| Formula | Space group | Method | Result |
|---|---|---|---|
| C4H14N2O6S2Zn | #15 | r²SCAN+rVV10 | electron effective mass in a direction tilted 15 degrees from the perpendicular to the ab plane 2.5 m_e; conduction-band effective mass at 15° from the a axis 6.0 m_e; electron effective mass m_e* along the b direction 6.5 m_e |
| CuAlSnS4 | #74 | DFT-r2SCAN | c-axis electron effective mass 0.60 m_e; electron m* (∥ a) 0.72 m_e; electron effective mass m_e* along the b direction 0.99 m_e |
| C14H14CuN8O12 | #2 | r²SCAN+rVV10 | c-axis electron effective mass 22 m_e |
| ordered TiI0.5BrCl0.5 | #31 | r²SCAN+U+rVV10 | electron effective mass m_e* along the b direction 3.1 m_e; electron m* (∥ a) 4.5 m_e |
| Li7UO6 | #146 | r²SCAN+U | m_e* in the ab plane 5.6 m_e; c-axis electron effective mass 2.7 m_e |
| C6H16N6NiS2 | #2 | r²SCAN+rVV10 | electron effective mass along an axis tilted 9 degrees from [1−10] 0.98 m_e; electron effective mass along an axis tilted 15 degrees from [01−1] 2.4 m_e; electron effective mass along an axis tilted 22 degrees from [111] 37 m_e |
| Sr2Ni3F10 | #12 | r²SCAN+U | electron effective mass in a direction tilted 10 degrees from the perpendicular to the ab plane 24 m_e; electron effective mass m_e* along the b direction 27 m_e |
| CaPb2S3 | #71 | r²SCAN+rVV10 | electron effective mass m_e* along the b direction 0.20 m_e; c-axis electron effective mass 0.37 m_e; electron m* (∥ a) 0.66 m_e |
| PdAu2F8 | #14 | DFT-r2SCAN | electron effective mass in a direction tilted 2 degrees from the perpendicular to the ab plane 2.6 m_e; electron effective mass m_e* along the b direction 6.4 m_e; conduction-band effective mass at 2° from the a axis 27 m_e |
| Na3MnOS3 | Cmc21 | DFT-r2SCAN | electron effective mass m_e* along the b direction 1.6 m_e; electron m* (∥ a) 1.9 m_e; c-axis electron effective mass 2.4 m_e |
| BaMgS2 | #59 | r²SCAN+rVV10 | electron m* (∥ a) 0.33 m_e; electron effective mass m_e* along the b direction 0.51 m_e; c-axis electron effective mass 0.88 m_e |
| HgPSe2S | #2 | r²SCAN+rVV10 | conduction-band effective mass 16° off the bc-plane normal 0.30 m_e; electron effective mass at 18° from the b axis 0.43 m_e; electron m* at 18° relative to the c axis 0.98 m_e |